## amorphous In-Ga-Zn oxide (In:Ga:Zn = 4:1:1), O atom (of those within 4 Å) whose 1s level changes most at interstitial H (charge -1)
HSE06 ΔSCF on r2SCAN geometries results
remark: not checked against measurements; a learned potential made the glass; without the cell's charged background, about 0.2 eV higher per unit of positive charge; some sites aren't minima in HSE06; some sites include a lasting rearrangement of the glass; most sites probably have a lower form
average O 1s binding energy shift of the 3 O atoms coordinated by 3 In, with respect to the O average in the defect-free film: -0.31 eV
average O 1s binding energy shift of the 4 O atoms coordinated by 4 In, with respect to the O average in the defect-free film: -0.20 eV
O 1s core-level binding energy shift relative to the O average in the defect-free film, averaged over the 3 sites bonded to 1 In and 2 Ga: 0.36 eV

## non-crystalline In–Ga–Zn oxide with [In]:[Ga]:[Zn] = 3:2:1, O atom (neighbours In at 2.02 Å (which has 5 O), In at 2.13 Å (6 O), In at 2.16 Å (5 O), In at 2.51 Å (5 O); 2.73 Å from the defect) at an O vacancy holding one H (charge +1; as H on metal; the missing O was bonded to 2 In, 1 Ga and 1 Zn; nearest metals Ga at 1.8 Å, Zn at 2.1 Å, In at 2.2 Å, In at 2.5 Å and In at 3.4 Å)
HSE06 ΔSCF on r2SCAN geometries results
remark: not checked against measurements; a learned potential made the glass; without the cell's charged background, about 0.2 eV higher per unit of positive charge
O 1s BE shift vs. mean O BE of the defect-free film: 0.46 eV

## a-Al2O3 on a-InGa3Zn2O8, O atom (bonded to 1 O at 1.46 Å and 2 Al at 1.87 to 1.90 Å; bonded to the added O; 3.4 Å into the amorphous Al2O3 from the interface) at interstitial O (charge 0; 2.9 Å into the amorphous Al2O3 from the interface) in a stack
HSE06 ΔSCF results
remark: atoms' shifts narrowly missed their lab check; one small model of the interface; includes a wider rearrangement of the stack
O 1s CLS vs. the same atom with the defect absent: 2.68 eV

## Si0.5Ge0.5(001)/SiO2 heterostructure with the Si0.5Ge0.5 epitaxially strained to Si, O atom (bonded to 2 Si at 1.60 to 1.70 Å with an angle of 132°; 3.4 Å from the defect's centre; 1.7 Å into the Si0.5Ge0.5 from the interface) at interstitial H (charge -1; 3.3 Å into the Si0.5Ge0.5 from the interface) in a stack
PBEsol ΔSCF on HSE06 geometries results
remark: atoms' shifts narrowly missed their lab check; one small model of the interface; the alloy is an ordered stand-in
O 1s CLS vs. the same atom with the defect absent: -0.96 eV
O 1s initial-state shift referenced to the same atom without the defect: -0.85 eV
core-hole screening contribution to the O 1s shift with respect to the same atom in the absence of the defect: -0.11 eV

## a-Al2O3 on a-SiO2, O atom (bonded to 3 Al at 1.76 to 1.82 Å; 2.6 Å from the defect's centre; 2.9 Å into the amorphous Al2O3 from the interface) at an O vacancy (charge 0; 5.2 Å into the amorphous Al2O3 from the interface) in a stack
HSE06 ΔSCF results
remark: atoms' shifts narrowly missed their lab check; one small model of the interface
O 1s CLS vs. the same atom with the defect absent: 0.06 eV

## amorphous indium-gallium oxide (1:2 In:Ga), O atom (neighbours Ga at 1.94 Å (which has 6 O), In at 2.19 Å (5 O), In at 2.22 Å (6 O), In at 2.27 Å (6 O); 2.46 Å from the defect) at interstitial H (charge -1; as H on metal; nearest metals In at 1.7 Å, In at 2.3 Å, Ga at 3.0 Å, In at 3.1 Å and Ga at 3.1 Å)
HSE06 ΔSCF on r2SCAN geometries results
remark: not checked against measurements; a learned potential made the glass; usually not the lowest form at this charge; without the cell's charged background, about 0.2 eV higher per unit of positive charge
O 1s BE shift vs. mean O BE of the defect-free film: -0.88 eV

## amorphous indium-zinc oxide (1:2 In:Zn), O atom (of a hydroxyl; neighbours Zn at 2.07 Å (which has 5 O), In at 2.25 Å (5 O), In at 2.26 Å (4 O); H at 0.993 Å; 0.99 Å from the defect) at interstitial H (charge -1; as a hydroxyl; nearest metals Zn at 2.4 Å, Zn at 2.4 Å, Zn at 2.4 Å, Zn at 2.4 Å and In at 2.5 Å)
LAK ΔSCF on r2SCAN geometries results
remark: a learned potential made the glass; it may ionize in a larger cell; metals trap two of the electrons, and in HSE06 such forms are almost never as stable as charge +1; without the cell's charged background, about 0.2 eV higher per unit of positive charge
O 1s BE shift vs. mean O BE of the defect-free film: 1.45 eV

## adsorbate-free W (110) facet, O atom (bonded to C and Si) of intact adsorbed Si(OEt)4, surface coverage 0.88 nm⁻²
r2SCAN ΔSCF on r2SCAN+rVV10 geometries results
remark: not checked against measurements; partly dissociated, with a bond stretched by over 18%; at best metastable, as a reacted form is lower; the hole is probably overscreened in this small cell
core-level O 1s binding-energy shift (relative to O bonded to C and Si in gaseous Si(OEt)4, after adding the adsorbate-free surface's work function): -0.37 eV
final-state (screening) part of the O 1s shift (relative to O bonded to C and Si in gaseous Si(OEt)4, after adding the adsorbate-free surface's work function): -1.94 eV

## a-InGaZnO4 (low density, 5.53 g/cc), O atom (neighbours Ga at 1.80 Å (which has 4 O), In at 2.13 Å (5 O), In at 2.20 Å (5 O); 2.74 Å from the defect) at an O vacancy (charge 0; the missing O was bonded to 2 In and 2 Ga; nearest metals Ga at 1.8 Å, In at 1.9 Å, Ga at 2.4 Å, In at 2.6 Å and Ga at 3.4 Å)
r2SCAN ΔSCF results
remark: not checked against measurements; a learned potential made the glass
O 1s BE shift vs. mean O BE of the defect-free film: 0.28 eV

## HfZrO4 (space group Pc), titanium-for-hafnium substitution next to a nitrogen-for-oxygen substitution, polar orthorhombic phase, Hf and Zr in alternate (001) planes, charge +1, on the O site with 2 Hf at 2.04 to 2.14 Å and 1 Zr at 2.17 Å, atom: O with 1 N at 1.51 Å, 1 Ti at 1.92 Å and 1 Zr at 2.24 Å, 1.5 Å from the defect
PBEsol ΔSCF on r2SCAN geometries results
remark: such values missed their lab check
O 1s BE shift referenced to the same crystallographic site in the pristine host: 1.95 eV
O 1s core-level shift with respect to the site-averaged pristine bulk value: 1.72 eV

## amorphous Al2O3 on (-201) β-Ga2O3, O atom (bonded to 3 Al at 1.80 to 1.88 Å; 2.7 Å from the defect's centre; 1.4 Å into the amorphous Al2O3 from the interface) at an O vacancy with added 2 F (charge 0; 0.9 Å into the amorphous Al2O3 from the interface) in a stack
HSE06 ΔSCF results
remark: atoms' shifts narrowly missed their lab check; one small model of the interface; the glass has partly ordered
O 1s CLS vs. the same atom with the defect absent: -0.33 eV

## amorphous In-Ga-Zn oxide (In:Ga:Zn = 1:2:1), O atom (neighbours Ga at 1.82 Å (which has 4 O), In at 2.11 Å (5 O), In at 2.18 Å (5 O); 3.09 Å from the defect) at an O vacancy (charge 0; the missing O was bonded to 2 In and 1 Ga; nearest metals Zn at 1.5 Å, Ga at 1.8 Å, In at 2.2 Å, In at 2.4 Å and In at 3.7 Å)
r2SCAN ΔSCF results
remark: not checked against measurements; a learned potential made the glass
O 1s BE shift vs. mean O BE of the defect-free film: 0.01 eV

## non-crystalline In–Ga–Zn oxide with [In]:[Ga]:[Zn] = 3:1:2, O atom (neighbours Zn at 1.98 Å (which has 4 O), Ga at 2.01 Å (5 O), In at 2.14 Å (5 O), In at 2.37 Å (4 O); 2.31 Å from the defect) at an O vacancy with one H 4.0 Å away (charge -1; as H on metal; the missing O was bonded to 2 In and 2 Zn; the metals nearest to the vacant site are In at 1.3 Å, In at 1.7 Å, In at 2.8 Å, Zn at 3.8 Å and Ga at 3.8 Å)
HSE06 ΔSCF on r2SCAN geometries results
remark: not checked against measurements; a learned potential made the glass; metals trap two of the electrons, and in HSE06 such forms are almost never as stable as charge +1; without the cell's charged background, about 0.2 eV higher per unit of positive charge
O 1s BE shift vs. mean O BE of the defect-free film: -0.90 eV

## non-crystalline In–Ga–Zn oxide with [In]:[Ga]:[Zn] = 2:3:1, O atom (neighbours Ga at 1.89 Å (which has 4 O), Zn at 2.02 Å (4 O), Zn at 2.04 Å (4 O), In at 2.13 Å (5 O); 2.64 Å from the defect) at an O vacancy (charge +2; the missing O was bonded to 2 In and 2 Ga; nearest metals Ga at 2.2 Å, In at 2.4 Å, In at 2.5 Å, Ga at 3.0 Å and Ga at 3.3 Å)
HSE06 ΔSCF on r2SCAN geometries results
remark: not checked against measurements; a learned potential made the glass; without the cell's charged background, about 0.2 eV higher per unit of positive charge
O 1s BE shift vs. mean O BE of the defect-free film: 1.13 eV

## amorphous gallium-zinc oxide (1:1 Ga:Zn), O atom (of those within 4 Å) whose 1s level changes most at interstitial H (charge -1)
r2SCAN ΔSCF results
remark: not checked against measurements; a learned potential made the glass; without the cell's charged background, about 0.2 eV higher per unit of positive charge; some sites aren't minima in HSE06; some sites include a lasting rearrangement of the glass; most sites probably have a lower form
O 1s ⟨ΔE_b⟩ over 34 sites (zero at the mean O binding energy of the film without defects): -0.39 eV
O 1s chemical shift with respect to the average O 1s binding energy in the defect-free film, lowest of 34 sites: -1.37 eV
O 1s core-level binding energy shift relative to the O average in the defect-free film (maximum over 34 sites): 0.59 eV
O 1s core-level binding energy shift relative to the O average in the defect-free film, averaged over the 9 sites bonded to 2 Ga and 1 Zn: -0.42 eV
O 1s core-level binding energy shift relative to the O average in the defect-free film, averaged over the 6 sites bonded to 2 Ga and 2 Zn: -0.30 eV
O 1s core-level binding energy shift relative to the O average in the defect-free film, averaged over the 8 sites bonded to 1 Ga and 2 Zn: -0.72 eV

## m-ZrO2, titanium-for-zirconium substitution next to a strontium-for-zirconium substitution, charge -2, atom: O with 1 Ti at 1.78 Å, 1 Zr at 2.15 Å and 1 Sr at 2.38 Å, 1.8 Å from the defect
PBEsol ΔSCF on r2SCAN geometries results
remark: such values missed their lab check
O 1s BE shift referenced to the same crystallographic site in the pristine host: -0.40 eV
O 1s core-level shift with respect to the site-averaged pristine bulk value: -0.62 eV

## hydroxylated α-Al2O3(0001), with 15.3 bridging OH per nm², surface O atom (bonded to H and 2 Al, and to Ru of the adsorbate; donating 2 H bonds to O; level with the adsorbate-free surface's top heavy atom; one of 2 alike) beside the adsorbed product of the step O-H* + RuCp2 → O-Ru(C5H5)* + CpH, coverage 0.73 per nm²
HSE06 ΔSCF on r2SCAN+rVV10 geometries results
remark: its lab check passed, but had no case like this; the product may have lower forms
O 1s core-level shift with respect to the substrate line: 1.66 eV

## anatase TiO2(001) hydroxylated to 4.7 terminal OH groups/nm², O atom (in ClMoO2; bonded to Mo, and to Ti of the surface) of the adsorbed product of the step O-H* + MoO2Cl2 → O-MoO2Cl* + HCl, surface coverage 0.78 nm⁻²
HSE06 ΔSCF on r2SCAN+rVV10 geometries results
remark: its lab check passed, but had no case like this; the real surface's full reconstruction is left out; the product may have lower forms
O 1s core-level shift with respect to the substrate line: 0.78 eV

## amorphous indium-gallium oxide (3:1 In:Ga), O atom (neighbours Ga at 1.98 Å (which has 5 O), Ga at 2.03 Å (5 O), In at 2.22 Å (6 O), In at 2.24 Å (6 O)), defect-free, melt-quenched sample 7
HSE06 ΔSCF on r2SCAN geometries results
remark: not checked against measurements; a learned potential made the glass
O 1s BE shift vs. mean O BE of the defect-free film: 0.17 eV

## fluorinated (111) face of bixbyite-structured Y2O3 carrying 3.1 bridging fluorine atoms per square nanometer, O atom (in C2H3O2; bonded to C, and to 2 Y of the surface) of reacted acetic acid (split into C2H3O2 (on Y) and H (on O)), surface coverage 0.52 nm⁻²
PBEsol ΔSCF on r2SCAN+rVV10 geometries results
remark: not checked against measurements; other products may be lower
ΔBE(O 1s) vs. O bonded to C in AcOH(g): -1.57 eV

## amorphous Al2O3 capacitor with TiN(001) electrodes, O atom (bonded to 3 Al at 1.73 to 1.82 Å; 2.7 Å from the defect's centre; 3.8 Å into the amorphous Al2O3 from the electrode's outer plane) at interstitial O (1.9 Å into the amorphous Al2O3 from the electrode's outer plane) in a stack
LAK ΔSCF on r2SCAN geometries results
remark: atoms' shifts narrowly missed their lab check; one small model of the interface; the stack has a lower, rebuilt form; includes a wider rearrangement of the stack
O 1s CLS vs. the same atom with the defect absent: -0.42 eV

## non-crystalline In–Ga–Zn oxide with [In]:[Ga]:[Zn] = 2:1:1, O atom (neighbours Ga at 1.85 Å (which has 4 O), Zn at 1.91 Å (4 O), In at 2.23 Å (5 O), In at 2.24 Å (6 O); 3.13 Å from the defect) at an O vacancy (charge +2; the missing O was bonded to 1 In and 2 Ga; nearest metals Ga at 1.7 Å, Ga at 2.2 Å, In at 2.3 Å, Zn at 3.1 Å and In at 3.3 Å)
r2SCAN ΔSCF results
remark: not checked against measurements; a learned potential made the glass; includes a lasting rearrangement of the glass; without the cell's charged background, about 0.2 eV higher per unit of positive charge
O 1s BE shift vs. mean O BE of the defect-free film: 0.88 eV

## hydroxyl-covered monoclinic HfO2(-111) with OH densities of 2.3 nm⁻² (terminal) and 2.3 nm⁻² (bridging), O atom (bonded to C and Ti, and to Hf of the surface; one of 3 alike) of intact adsorbed Ti(OMe)4, surface coverage 0.76 nm⁻²
PBEsol ΔSCF on r2SCAN+rVV10 geometries results
remark: not checked against measurements; a bond of the surface opens
core-level O 1s binding-energy shift (relative to O bonded to C and Ti in gaseous Ti(OMe)4): 0.44 eV

## clean (10-10) surface of wurtzite ZnO, O atom (in C9H21O3Ti; bonded to C and Ti, and to Zn of the surface; one of 2 alike) of the adsorbed product of the step Ti(OiPr)4 → Ti(OiPr)3* + OiPr*, surface coverage 0.75 nm⁻²
HSE06 ΔSCF on r2SCAN+rVV10 geometries results
remark: not checked against measurements; the product may have lower forms
O 1s XPS binding-energy shift w.r.t. O bonded to C and Ti in gas-phase Ti[OCH(CH3)2]4: 0.16 eV